Ag2HgGeSeS3 [Cm] / AMSET (on HSE06's bands) / electron mobility (μe) in the PD: 181.3 cm² V⁻¹ s⁻¹ / photodiode hole mobility μh: 14.6 cm² V⁻¹ s⁻¹
Ag2BeSnTe4 [I-4] / AMSET (on HSE06's bands) / electron mobility (μe) in the PD: 297.6 cm² V⁻¹ s⁻¹ / photodiode hole mobility μh: 131.1 cm² V⁻¹ s⁻¹
MgZn4O5 [P3m1], wavelength: 355, thickness: 2000, diameter: 50, bias: 3, gap: G0W0, bands: semilocal / AMSET (on r2SCAN's bands) / electron mobility (μe) in the PD: 181.3 cm² V⁻¹ s⁻¹ / photodiode hole mobility μh: 12.4 cm² V⁻¹ s⁻¹
rocksalt magnesium monosulfide / AMSET (on r2SCAN's bands) / electron mobility (μe) in the PD: 87.3 cm² V⁻¹ s⁻¹ / photodiode hole mobility μh: 14.0 cm² V⁻¹ s⁻¹
BaSr2O3 [P-3m1] / AMSET (on r2SCAN's bands) / electron mobility (μe) in the PD: 30.2 cm² V⁻¹ s⁻¹ / photodiode hole mobility μh: 4.4 cm² V⁻¹ s⁻¹
CdInSbTe [R3m] / AMSET (on r2SCAN's bands) / electron mobility (μe) in the PD: 6697.0 cm² V⁻¹ s⁻¹ / photodiode hole mobility μh: 294.9 cm² V⁻¹ s⁻¹
Bi2OS2 [P4/nmm] / AMSET (on r2SCAN's bands) / electron mobility (μe) in the PD: 123.8 cm² V⁻¹ s⁻¹ / photodiode hole mobility μh: 107.8 cm² V⁻¹ s⁻¹
LaPtBr [P2_13], wavelength: 530, thickness: 600, diameter: 10, bias: 0.5, gap: HSE06, bands: semilocal / AMSET (on r2SCAN's bands) / electron mobility (μe) in the PD: 4.3 cm² V⁻¹ s⁻¹ / photodiode hole mobility μh: 2.6 cm² V⁻¹ s⁻¹
magnesium metasilicate [P-1] / AMSET (on r2SCAN's bands) / electron mobility (μe) in the PD: 42.0 cm² V⁻¹ s⁻¹ / photodiode hole mobility μh: 0.6 cm² V⁻¹ s⁻¹
ScInSe2 [R-3m] / AMSET (on HSE06's bands) / electron mobility (μe) in the PD: 26.0 cm² V⁻¹ s⁻¹ / photodiode hole mobility μh: 104.0 cm² V⁻¹ s⁻¹
Hg3ZrTe2Cl6 [P2_1/c] / AMSET (on r2SCAN's bands) / electron mobility (μe) in the PD: 3.3 cm² V⁻¹ s⁻¹ / photodiode hole mobility μh: 0.8 cm² V⁻¹ s⁻¹
ScTeBr [Pmmn], wavelength: 193, thickness: 2000, diameter: 50, bias: 3, gap: HSE06, bands: hse06 / AMSET (on HSE06's bands) / electron mobility (μe) in the PD: 9.6 cm² V⁻¹ s⁻¹ / photodiode hole mobility μh: 51.9 cm² V⁻¹ s⁻¹
Ag3SbS4 [Pmn2_1] / AMSET (on HSE06's bands) / electron mobility (μe) in the PD: 294.9 cm² V⁻¹ s⁻¹ / photodiode hole mobility μh: 27.2 cm² V⁻¹ s⁻¹
dilanthanum trisulfide [Pnma], wavelength: 670, thickness: 2000, diameter: 20, bias: 3, gap: HSE06, bands: semilocal, electron mobility: 30 / a device simulation on DFT inputs (remark: with an input set by hand) / electron mobility (μe) in the PD: 30.0 cm² V⁻¹ s⁻¹
MgCdGe2P4 [I-4], wavelength: 213, thickness: 1200, diameter: 40, bias: 3, gap: HSE06, bands: hse06 / AMSET (on HSE06's bands) / electron mobility (μe) in the PD: 534.5 cm² V⁻¹ s⁻¹ / photodiode hole mobility μh: 240.6 cm² V⁻¹ s⁻¹
ZnGa2GeN4 [I-42m] / AMSET (on HSE06's bands) / electron mobility (μe) in the PD: 1327.6 cm² V⁻¹ s⁻¹ / photodiode hole mobility μh: 126.3 cm² V⁻¹ s⁻¹